First-principles data

- tetragonal Zn3Ni4Fe (space group #123), Ag atom occupying a Ni lattice site (Ag_Ni) (next to 4 Fe, 4 Ni and 4 Zn), 25% Ag: DFT-PBEsol N(E) within ~0.4 eV of EF 0.529 states/eV per atom, spin polarization near the Fermi level -31.69 %, net spin magnetization integrated over the cell 3.029 μB, maximum local spin moment 2.713 μB
- YScCu2Ga2 (space group P-3m1), Al substituting for Ga, 1 in 12: DFT-PBEsol N(E) within ~0.4 eV of EF 0.572 states/eV per atom
- cubic Co4MnY (space group #216), Cd atom occupying a Mn lattice site (Cd_Mn), 1 in 4: DFT-PBEsol N(E) within ~0.4 eV of EF 1.103 states/eV per atom, spin polarization near the Fermi level -61.31 %, net spin magnetization integrated over the cell 32.91 μB, maximum local spin moment 3.696 μB
- trigonal Al2Ti8C3N3 (space group #156): DFT-PBEsol N(E) within ~0.4 eV of EF 0.421 states/eV per atom, VRH shear modulus G 138.7 GPa, Young's modulus (Voigt–Reuss–Hill average) 336.4 GPa, single-crystal elastic constant C11 392.6 GPa, single-crystal elastic constant C12 86.26 GPa, single-crystal elastic constant C13 116.8 GPa
- hexagonal AlNb4C2As (space group #187): DFT-PBEsol N(E) within ~0.4 eV of EF 0.370 states/eV per atom
- AgCu2I4 (space group P-42m), Cd substituting for Cu, 1 in 8: DFT-PBEsol N(E) within ~0.4 eV of EF 0.636 states/eV per atom
- triclinic FeSc5 (space group #2): BEEF-vdW N(E) within ~0.4 eV of EF 1.222 states/eV per atom
- Ca3Pd2Au7 (space group C2/m), Sr substituting for Ca (20-fold site), 1 in 9: DFT-PBEsol N(E) within ~0.4 eV of EF 0.377 states/eV per atom
- W (space group Pm-3n), La substituting for W (14-fold site), 1 in 32: optB88-vdW N(E) within ~0.4 eV of EF 0.554 states/eV per atom
- rhombohedral Al2V5C3 (space group #166), neutral Al-site vacancy (v_Al), 40-atom cell: optPBE-vdW N(E) within ~0.4 eV of EF 0.591 states/eV per atom
- tetragonal Al6CrHf (space group #123): r2SCAN+rVV10 N(E) within ~0.4 eV of EF 0.314 states/eV per atom, spin polarization near the Fermi level -22.75 %, maximum local spin moment 2.880 μB
- orthorhombic V2WTaS8 (space group #25), Fe atom occupying a vanadium lattice site (Fe_V) (site 1 of 2), 1 in 4: r2SCAN+rVV10 (remark: doubtful) N(E) within ~0.4 eV of EF 0.233 states/eV per atom, spin polarization near the Fermi level -1.75 %, net spin magnetization integrated over the cell 2.244 μB, maximum local spin moment 1.166 μB
- MnSi2 (space group I4/mmm): PBEsol+SOC N(E) within ~0.4 eV of EF 0.348 states/eV per atom, maximum local spin moment 0.994 μB, largest orbital moment magnitude on any atom 0.002 μB
- orthorhombic Ni2Ti3Si3 (space group #63), neutral Ni-site vacancy (V_Ni), 48-atom cell: DFT (r2SCAN) N(E) within ~0.4 eV of EF 0.619 states/eV per atom
- hexagonal Al3Cu2Y (space group #191), Zn atom occupying an Al lattice site (Zn_Al), 1 in 18: hybrid DFT (HSE06) N(E) within ~0.4 eV of EF 0.212 states/eV per atom
- hexagonal Ga2ZnAu2 (space group #194), Cu atom occupying an Au lattice site (Cu_Au), 1 in 12: hybrid DFT (HSE06) N(E) within ~0.4 eV of EF 0.322 states/eV per atom
- monoclinic ordered In0.5Ga1.5NSb (space group #5), Sn atom occupying a Sb lattice site (Sn_Sb), 12.5% Sn: DFT (r2SCAN) N(E) within ~0.4 eV of EF 0.164 states/eV per atom
- tetragonal IrTa8 (space group #139): HSEsol N(E) within ~0.4 eV of EF 0.752 states/eV per atom
- hexagonal RhRu7 (space group #187): DFT-PBEsol N(E) within ~0.4 eV of EF 0.856 states/eV per atom
- Zr2AgIn (space group I4/mmm): MS0 N(E) within ~0.4 eV of EF 0.911 states/eV per atom
- trigonal In2RhMg6 (space group #157), Cd atom occupying an In lattice site (Cd_In), 1 in 12: r2SCAN-L (remark: doubtful) N(E) within ~0.4 eV of EF 0.375 states/eV per atom
- Mg2RhIn3 (space group Pmma), neutral Mg-on-Rh antisite, 24-atom cell: DFT-PBEsol N(E) within ~0.4 eV of EF 0.317 states/eV per atom
- CoAlSi (space group F-43m), neutral Co-on-Al antisite, 24-atom cell: DFT-PBEsol N(E) within ~0.4 eV of EF 0.598 states/eV per atom
- hexagonal Rh3YB2 (space group #191), Cl atom occupying a B lattice site (Cl_B), 1 in 12: hybrid DFT (HSE06) (remark: doubtful: the cell isn't fully relaxed) N(E) within ~0.4 eV of EF 0.260 states/eV per atom
- tetragonal NiFe3Co4 (space group #115): DFT (r2SCAN) N(E) within ~0.4 eV of EF 0.655 states/eV per atom, spin polarization near the Fermi level -60.76 %, maximum local spin moment 2.996 μB
- tetragonal CoTa2 (space group #140): optB86b-vdW N(E) within ~0.4 eV of EF 0.923 states/eV per atom
- tetragonal InSc2Mg (space group #123), Cd atom occupying an In lattice site (Cd_In), 1 in 8: hybrid DFT (HSE06) N(E) within ~0.4 eV of EF 0.552 states/eV per atom
- rhombohedral SnGaRu2Sc4 (space group #166): mBEEF N(E) within ~0.4 eV of EF 0.492 states/eV per atom
- ZrTaC2 (space group R-3m): BEEF-vdW N(E) within ~0.4 eV of EF 0.269 states/eV per atom
- La3AuGa3Ge2 (space group P31m): HISS N(E) within ~0.4 eV of EF 0.356 states/eV per atom
- La3YPt8 (space group Cm), Cu substituting for Pt (site 1 of 4), 1 in 24: DFT-PBEsol N(E) within ~0.4 eV of EF 0.496 states/eV per atom
- trigonal Nb4Ta4CN3 (space group #156), neutral N-site vacancy (V_N) (site 1 of 3), 48-atom cell: HISS N(E) within ~0.4 eV of EF 0.367 states/eV per atom